Computed values

- low-density amorphous InGaZnO4 (4.75 g/cm³), O atom (bonded to 1 Ga and 2 Zn at 1.87 to 1.98 Å), defect-free quenched configuration #4: r²SCAN with semicore states (remark: such values missed their lab check; a learned potential made the glass) quadrupole coupling C_Q of ¹⁷O 4.46 MHz
- amorphous mixed oxide of indium, gallium and zinc in the atomic proportions 2:3:1, O atom (bonded to 1 In and 2 Ga at 1.82 to 2.10 Å), defect-free quenched configuration #2: HSE06 on r²SCAN geometries (remark: such values missed their lab check; a learned potential made the glass) quadrupole coupling C_Q of ¹⁷O 5.12 MHz
- amorphous In-Zn-O with In:Zn = 1:3, O atom (bonded to 2 In and 2 Zn; 3.05 Å from the defect) (the higher in coupling of 2 such) at an O vacancy holding one H (charge +1; as H on metal; the missing O was bonded to 1 In and 3 Zn; nearest metals Zn at 2.0 Å, Zn at 2.0 Å, In at 2.4 Å, Zn at 2.4 Å and Zn at 3.2 Å): HSE06 on r²SCAN geometries (remark: such values missed their lab check; a learned potential made the glass) quadrupole coupling C_Q of ¹⁷O 1.70 MHz
- amorphous mixed oxide of indium, gallium and zinc in the atomic proportions 2:2:1, O atom (bonded to 1 In, 1 Ga and 2 Zn; 3.61 Å from the defect) at interstitial H (charge +1; as a hydroxyl; nearest metals Ga at 2.4 Å, In at 2.5 Å, Ga at 2.5 Å, Zn at 2.6 Å and Ga at 2.9 Å): HSE06 on r²SCAN geometries (remark: such values missed their lab check; a learned potential made the glass) quadrupole coupling C_Q of ¹⁷O -1.58 MHz
- amorphous In-Ga-Zn oxide (In:Ga:Zn = 1:4:1), O atom (bonded to 2 In and 2 Ga; 3.68 Å from the defect) at an O vacancy holding one H (charge -1; as H on metal; the missing O was bonded to 1 In and 2 Ga; nearest metals Ga at 1.4 Å, In at 1.9 Å, Ga at 2.1 Å, In at 3.4 Å and Ga at 3.5 Å): LAK on r²SCAN geometries (remark: such values missed their lab check; a learned potential made the glass; metals trap two of the electrons, and in HSE06 such forms are almost never as stable as charge +1) quadrupole coupling C_Q of ¹⁷O 2.74 MHz
- amorphous In-Ga-O with In:Ga = 1:1, O atom (bonded to 1 In and 2 Ga; 3.71 Å from the defect) at an O vacancy holding one H (charge +1; as H on metal; the missing O was bonded to 1 In and 3 Ga; nearest metals Ga at 1.8 Å, In at 2.0 Å, Ga at 2.5 Å, Ga at 2.7 Å and Ga at 3.0 Å): LAK on r²SCAN geometries (remark: such values missed their lab check; a learned potential made the glass) quadrupole coupling C_Q of ¹⁷O 3.76 MHz
- amorphous mixed oxide of indium, gallium and zinc in the atomic proportions 5:1:6, O atom (bonded to 2 In and 2 Zn at 1.97 to 2.15 Å), defect-free quenched configuration #2: LAK on r²SCAN geometries (remark: such values missed their lab check; a learned potential made the glass; the sign means little, as η is near 1) quadrupole coupling C_Q of ¹⁷O -2.02 MHz
- amorphous mixed oxide of indium, gallium and zinc in the atomic proportions 1:3:6, O atom (of a hydroxyl; neighbours Ga at 1.99 Å (which has 4 O), Zn at 2.03 Å (4 O), Zn at 2.15 Å (4 O); H at 0.969 Å; 0.97 Å from the defect) at interstitial H (charge +1; as a hydroxyl; nearest metals Ga at 2.4 Å, Zn at 2.4 Å, Zn at 2.6 Å, Ga at 3.2 Å and Zn at 3.4 Å): LAK on r²SCAN geometries (remark: such values missed their lab check; a learned potential made the glass) quadrupole coupling C_Q of ¹⁷O -6.59 MHz, field-gradient asymmetry η 0.33
- amorphous In-Ga-O with In:Ga = 3:1, O atom (bonded to 2 In and 1 Ga; 3.56 Å from the defect) at an O vacancy (charge 0; the missing O was bonded to 2 In and 1 Ga; nearest metals Ga at 1.6 Å, In at 2.0 Å, In at 2.6 Å, In at 2.9 Å and In at 3.7 Å): LAK on r²SCAN geometries (remark: such values missed their lab check; a learned potential made the glass) quadrupole coupling C_Q of ¹⁷O 5.09 MHz
- amorphous In-Zn oxide (In:Zn = 1:1), O atom (bonded to 2 In and 2 Zn at 1.97 to 2.30 Å), defect-free, quenched sample 4: DFT (r2SCAN) (remark: such values missed their lab check; a learned potential made the glass) quadrupole coupling C_Q of ¹⁷O 2.09 MHz, field-gradient asymmetry η 0.62
- amorphous In-Ga-Zn oxide (In:Ga:Zn = 3:1:1), O atom (bonded to 4 In; 3.62 Å from the defect) at an O vacancy (charge +2; the missing O was bonded to 2 In and 1 Ga; nearest metals Ga at 1.9 Å, In at 2.2 Å, In at 2.2 Å, In at 3.4 Å and In at 3.8 Å): HSE06 on r²SCAN geometries (remark: such values missed their lab check; a learned potential made the glass; includes a lasting rearrangement of the glass) quadrupole coupling C_Q of ¹⁷O 3.05 MHz
- amorphous Ga-Zn-O with Ga:Zn = 1:5, O atom (bonded to 4 Zn; 3.06 Å from the defect) at interstitial H (charge -1; as a hydroxyl; nearest metals Zn at 2.2 Å, Ga at 2.3 Å, Zn at 2.5 Å, Zn at 2.6 Å and Zn at 2.7 Å): DFT (r2SCAN) (remark: such values missed their lab check; a learned potential made the glass; metals trap two of the electrons, and in HSE06 such forms are almost never as stable as charge +1; includes a lasting rearrangement of the glass; the sign means little, as η is near 1) quadrupole coupling C_Q of ¹⁷O 1.64 MHz, field-gradient asymmetry η 0.96
- amorphous mixed oxide of indium, gallium and zinc in the atomic proportions 1:3:2, O atom (bonded to 2 Ga and 1 Zn at 1.81 to 2.02 Å) (the lower in coupling of 2 such), defect-free quenched configuration #5: DFT (r2SCAN) (remark: such values missed their lab check; a learned potential made the glass) quadrupole coupling C_Q of ¹⁷O 4.83 MHz, field-gradient asymmetry η 0.75
- amorphous In-Ga-Zn oxide (In:Ga:Zn = 4:1:1), O atom (bonded to 3 In; 2.48 Å from the defect) at an O vacancy (charge 0; the missing O was bonded to 1 In and 2 Ga; nearest metals Ga at 1.4 Å, In at 1.9 Å, Ga at 2.0 Å, In at 3.5 Å and In at 3.6 Å): HSE06 on r²SCAN geometries (remark: such values missed their lab check; a learned potential made the glass) quadrupole coupling C_Q of ¹⁷O 5.43 MHz
- amorphous mixed oxide of indium, gallium and zinc in the atomic proportions 5:1:3, O atom (bonded to 1 Ga and 2 Zn; 3.10 Å from the defect) at interstitial H (charge -1; as H on metal; nearest metals Zn at 1.6 Å, Zn at 1.7 Å, Zn at 2.9 Å, In at 2.9 Å and Ga at 3.0 Å): HSE06 on r²SCAN geometries (remark: such values missed their lab check; a learned potential made the glass; usually not the lowest form at this charge; the sign means little, as η is near 1) quadrupole coupling C_Q of ¹⁷O 5.13 MHz
- amorphous mixed oxide of indium, gallium and zinc in the atomic proportions 2:1:1, O atom (bonded to 4 In at 2.16 to 2.40 Å), defect-free quenched configuration #4: HSE06 on r²SCAN geometries (remark: such values missed their lab check; a learned potential made the glass) quadrupole coupling C_Q of ¹⁷O -2.53 MHz
- amorphous mixed oxide of indium, gallium and zinc in the atomic proportions 4:2:3, O atom (bonded to 2 In and 2 Zn; 3.64 Å from the defect) at interstitial H (charge -1; as a hydroxyl; nearest metals In at 2.6 Å, In at 2.7 Å, In at 3.0 Å, Zn at 3.0 Å and In at 3.2 Å): DFT (r2SCAN) (remark: such values missed their lab check; a learned potential made the glass; metals trap two of the electrons, and in HSE06 such forms are almost never as stable as charge +1) quadrupole coupling C_Q of ¹⁷O 1.64 MHz, field-gradient asymmetry η 0.19
- amorphous mixed oxide of indium, gallium and zinc in the atomic proportions 2:1:2, O atom (bonded to 3 In at 2.11 to 2.15 Å), defect-free quenched configuration #1: HSE06 on r²SCAN geometries (remark: such values missed their lab check; a learned potential made the glass) quadrupole coupling C_Q of ¹⁷O 4.53 MHz
- amorphous In-Zn-O with In:Zn = 2:1, O atom (bonded to 3 In and 1 Zn; 3.40 Å from the defect) at an O vacancy (charge +2; the missing O was bonded to 4 In; nearest metals In at 2.0 Å, In at 2.1 Å, In at 2.3 Å, In at 2.6 Å and In at 3.4 Å): DFT (r2SCAN) (remark: such values missed their lab check; a learned potential made the glass) quadrupole coupling C_Q of ¹⁷O 3.28 MHz, field-gradient asymmetry η 0.27
- amorphous mixed oxide of indium, gallium and zinc in the atomic proportions 1:1:2, O atom (bonded to 1 In, 2 Ga and 1 Zn; 3.19 Å from the defect) at an O vacancy (charge +2; the missing O was bonded to 2 In and 1 Ga; nearest metals In at 2.2 Å, Ga at 2.5 Å, In at 2.5 Å, Zn at 3.4 Å and In at 3.9 Å): DFT (r2SCAN) (remark: such values missed their lab check; a learned potential made the glass; includes a lasting rearrangement of the glass) quadrupole coupling C_Q of ¹⁷O 3.27 MHz, field-gradient asymmetry η 0.15
- amorphous mixed oxide of indium, gallium and zinc in the atomic proportions 3:1:2, O atom (bonded to 2 Ga and 1 Zn; 2.26 Å from the defect) at interstitial H (charge +1; as a hydroxyl; nearest metals Zn at 2.4 Å, In at 2.5 Å, Ga at 2.6 Å, Ga at 2.9 Å and In at 2.9 Å): HSE06 on r²SCAN geometries (remark: such values missed their lab check; a learned potential made the glass; includes a lasting rearrangement of the glass) quadrupole coupling C_Q of ¹⁷O 5.44 MHz